DFT results

- YAu2Al3 in P6/mmm, hexagonal, Zn_Al defect, substitution level 1/18: DFT (r2SCAN) unit-cell edge length a 5.487 angstrom, lattice parameter c 4.260 angstrom, ⟨dNN⟩ (dopant site, 8-fold coordination) 2.683 angstrom, relative change in volume per atom -0.310 %
- Bi8Te3 in R-3m, Sn substituting for Bi (site 1 of 4), 12.5% Sn: rVV10 unit-cell edge length a 4.538 angstrom, lattice parameter c 67.04 angstrom, ⟨dNN⟩ (dopant site, 6-fold coordination) 3.297 angstrom, relative change in volume per atom -1.385 %
- Co2AgS4 in I4_1/amd, tetragonal, P_S defect, substitution level 1/16: DFT-PBEsol unit-cell edge length a 6.786 angstrom, lattice parameter c 9.585 angstrom, ⟨dNN⟩ (dopant site, 4-fold coordination) 2.257 angstrom, relative change in volume per atom -0.026 %
- Sr2Cu3Ga4Ge in P-4m2, tetragonal, Si_Ga defect (site 1 of 3), dopant: Si, 6.25%: DFT (r2SCAN) unit-cell edge length a 4.226 angstrom, lattice parameter c 10.64 angstrom, ⟨dNN⟩ (dopant site, 4-fold coordination) 2.429 angstrom, relative change in volume per atom -0.565 %
- Cs2PdBi2 in C2/c, Rb substituting for Cs (18-fold site), 1 in 12: DFT (r2SCAN) unit-cell edge length a 7.728 angstrom, unit cell dimension b 15.34 angstrom, lattice parameter c 7.005 angstrom, ⟨dNN⟩ (dopant site, 18-fold coordination) 4.413 angstrom, relative change in volume per atom -0.556 %
- MgCdSSe in Pmc21: DFT (r2SCAN) unit-cell edge length a 4.199 angstrom, unit cell dimension b 7.227 angstrom, lattice parameter c 6.776 angstrom
- SnSb2Te4 in R-3m, rhombohedral, Se_Te defect (3-fold site), substitution level 1/16: r2SCAN+rVV10 unit-cell edge length a 4.317 angstrom, lattice parameter c 41.97 angstrom, ⟨dNN⟩ (dopant site, 3-fold coordination) 2.820 angstrom, relative change in volume per atom -1.013 %
- α-Li2O, K_Li defect, substitution level 1/32: hybrid DFT (HSE06) unit-cell edge length a 4.664 angstrom, ⟨dNN⟩ (dopant site, 4-fold coordination) 2.335 angstrom, relative change in volume per atom 6.509 %
- ScTl2BiSe4 in P2/m, monoclinic: DFT (r2SCAN) unit-cell edge length a 7.185 angstrom, unit cell dimension b 4.110 angstrom, lattice parameter c 8.009 angstrom
- YAuBi2 in C2/m, monoclinic: DFT (r2SCAN) unit-cell edge length a 6.515 angstrom, unit cell dimension b 6.515 angstrom, lattice parameter c 10.44 angstrom
- C40 CrSi2 in P6_222, hexagonal, Br_Si defect, substitution level 1/18: DFT (r2SCAN) (remark: doubtful) unit-cell edge length a 4.411 angstrom, lattice parameter c 6.408 angstrom, ⟨dNN⟩ (dopant site, 10-fold coordination) 2.606 angstrom, relative change in volume per atom 3.631 %
- TiRh in Cmcm, orthorhombic: DFT (r2SCAN) unit-cell edge length a 3.024 angstrom, unit cell dimension b 18.70 angstrom, lattice parameter c 4.264 angstrom, crystal density 8.305 g/cm^3, average nearest-neighbour interatomic distance 2.543 angstrom, shortest interatomic distance d_min 2.510 angstrom; vs lab value: TiRh (phase not stated): density = 8.31 g/cm³
- Sr2IrCo in R3m: DFT-PBEsol unit-cell edge length a 4.097 angstrom, lattice parameter c 24.35 angstrom, crystal density 6.003 g/cm^3, average nearest-neighbour interatomic distance 2.748 angstrom, avg. distance from Co to its 3 NNs 2.365 angstrom
- RuCo2Ni in P4/mmm, tetragonal, Au_Ru defect, dopant: Au, 25%: DFT (r2SCAN) unit-cell edge length a 3.569 angstrom, lattice parameter c 3.751 angstrom, ⟨dNN⟩ (dopant site, 12-fold coordination) 2.596 angstrom, relative change in volume per atom 1.955 %
- RbCl3 in R-3m, rhombohedral, F_Cl defect (2-fold site), dopant: F, 8.33%: DFT (r2SCAN) unit-cell edge length a 5.409 angstrom, lattice parameter c 20.45 angstrom, ⟨dNN⟩ (dopant site, 2-fold coordination) 2.032 angstrom, relative change in volume per atom -1.816 %
- BaMg2Ga6 in Immm, orthorhombic, Zn_Ga defect (3-fold site), substitution level 1/24: DFT (r2SCAN) unit-cell edge length a 4.326 angstrom, unit cell dimension b 7.647 angstrom, lattice parameter c 11.96 angstrom, ⟨dNN⟩ (dopant site, 3-fold coordination) 2.483 angstrom, relative change in volume per atom -0.126 %
- Ga3Al3P5As in P2, monoclinic, Sn_Al defect (next to 1 As and 3 P), substitution level 1/6: DFT (r2SCAN) unit-cell edge length a 5.569 angstrom, unit cell dimension b 5.548 angstrom, lattice parameter c 8.723 angstrom, ⟨dNN⟩ (dopant site, 4-fold coordination) 2.563 angstrom, relative change in volume per atom 2.235 %
- infinite-layer SrCuO2 in P4/mmm, Ag substituting for Cu, 1 in 8: DFT (r2SCAN) unit-cell edge length a 3.949 angstrom, lattice parameter c 3.431 angstrom, ⟨dNN⟩ (dopant site, 4-fold coordination) 2.099 angstrom, relative change in volume per atom 1.682 %
- MoRu3Si2 in P4/mmm, Pt substituting for Ru (13-fold site), 1 in 12: DFT (r2SCAN) unit-cell edge length a 2.861 angstrom, lattice parameter c 9.638 angstrom, ⟨dNN⟩ (dopant site, 13-fold coordination) 2.754 angstrom, relative change in volume per atom 0.700 %
- chalcopyrite MgSiP2, In_Mg defect, substitution level 1/10: DFT (r2SCAN) unit-cell edge length a 5.707 angstrom, lattice parameter c 10.25 angstrom, ⟨dNN⟩ (dopant site, 4-fold coordination) 2.575 angstrom, relative change in volume per atom 0.047 %
- InGaAl4Sb6 in Pm, monoclinic: DFT (r2SCAN) unit-cell edge length a 7.635 angstrom, unit cell dimension b 4.407 angstrom, lattice parameter c 10.79 angstrom
- GaAl6P3As4 in C2/m, monoclinic, Zn_Al defect (next to 5 As and 1 P), substitution level 1/18: DFT-PBEsol unit-cell edge length a 12.17 angstrom, unit cell dimension b 3.622 angstrom, lattice parameter c 10.99 angstrom, ⟨dNN⟩ (dopant site, 6-fold coordination) 2.621 angstrom, relative change in volume per atom -0.133 %
- L12 TaIr3 in Pm-3m, W substituting for Ta, 1 in 8: DFT (r2SCAN) unit-cell edge length a 3.901 angstrom, ⟨dNN⟩ (dopant site, 12-fold coordination) 2.737 angstrom, relative change in volume per atom -0.264 %
- LaAu4AgGa2 in R-3m: DFT (r2SCAN) unit-cell edge length a 4.448 angstrom, lattice parameter c 28.11 angstrom, crystal density 12.14 g/cm^3, average nearest-neighbour interatomic distance 2.775 angstrom, shortest interatomic distance d_min 2.699 angstrom